Computed values

Calculations on a surface Al atom (bonded to 4 O; 2.4 Å below the adsorbate-free surface's top heavy atom) beside reacted ZnEt2 (split into C2H5Zn (on O) and C2H5 (on Al)) on clean surface of Al<sub>2</sub>O<sub>3</sub> in the amorphous phase (coverage 0.90 per nm²) with r2SCAN+rVV10 (remark: one small patch, and a learned potential made the glass; other products may be lower) yield a minimum Al–O bond length of 1.75 Å and a length of the longest aluminum–oxygen bond of 1.79 Å.
With r2SCAN+rVV10, we obtain for an Al atom (bonded to 3 O, and to Cu of the surface) of intact adsorbed Al(OMe)3 on bare Cu(111) (coverage 1.14 per nm²) a minimum Al–O bond length of 1.70 Å, a length of the longest aluminum–oxygen bond of 1.77 Å, an Al(adsorbate)-Cu(surface) bond distance of 2.46 Å and a Δz above the uppermost heavy atom of the adsorbate-free surface of 2.2 Å.